At the HSE06@PBE level, a sheet of GeBiSbS4 (+2% biaxial strain in its plane) (remark: doubtful) shows an IP of 6.1 eV.
At the r²SCAN level, a 2D sheet of Zn3Pb2SiCl18 shows an IP of 8.1 eV.
At the PBE level, a 2D sheet of ordered MoS1.5Se0.5 (remark: doubtful) shows an IP of 5.6 eV.
According to PBEsol, a sheet of In2TeSe (remark: doubtful) has an IP of 5.3 eV.
At the HSE06 level, a 2D sheet of PbO shows an IP of 5.3 eV.
According to PBE, a 2D sheet of NiBr2 (+1% uniaxial strain in its plane, at right angles to a shortest lattice vector) has an IP of 5.8 eV.
According to PW91, a 2D sheet of Mo3Se5S (+0.75% biaxial strain in its plane) (remark: doubtful) has an IP of 5.6 eV.
According to HSE06, a sheet of GeSb2STe3 (+1.6% uniaxial strain along a shortest lattice vector) (remark: doubtful) has an IP of 4.6 eV.
According to RPBE, a 2D sheet of MoSe2 has an IP of 5.3 eV.
According to r²SCAN, a 2D sheet of V2MoReSeS7 (remark: doubtful) has an IP of 5.8 eV.
At the HSE03 level, a 2D sheet of SnSe (-2% biaxial strain in its plane) (remark: doubtful: the k-points may have missed a band edge, or a crossing of bands) shows an IP of 4.1 eV.
At the PBEsol level, a sheet of SbAsSe2Te (remark: doubtful) shows an IP of 4.8 eV.